Simulation summary

Task: estimate the r2SCAN result for an O atom (neighbours Ga at 1.85 Å (which has 4 O), Ga at 1.86 Å (4 O), Ga at 1.91 Å (3 O); 2.91 Å from the defect) at an O vacancy holding one H (charge 0; as H on metal; the missing O was bonded to 3 Ga; nearest metals Ga at 1.8 Å, Ga at 2.0 Å, Ga at 2.2 Å, Ga at 3.2 Å and Ga at 3.3 Å) in am-Ga₂O₃ (remark: a learned potential made the glass; this form is never the stable one in HSE06).
Answer: integrated s spin density within the atom's PAW sphere 0.010 electrons and p component of the local spin magnetization in the PAW sphere 0.037 electrons

Task: estimate the LAK on r²SCAN geometries result for a Zn atom (neighbours O at 1.88, 1.90, 2.06 and 2.09 Å; H at 2.04 Å; nearest metal Zn at 2.76 Å; 2.04 Å from the defect) at interstitial H (charge 0; as H on metal; nearest metals Zn at 1.7 Å, Zn at 2.0 Å, In at 2.9 Å, In at 3.0 Å and In at 3.2 Å) in amorphous In-Ga-Zn oxide (In:Ga:Zn = 3:1:1) (remark: a learned potential made the glass; the structure isn't a minimum in HSE06; this form is never the stable one in HSE06).
Answer: integrated s spin density within the atom's PAW sphere -0.005 electrons, p component of the local spin magnetization in the PAW sphere -0.004 electrons and l = 2 spin population in the atom's PAW augmentation sphere 0.018 electrons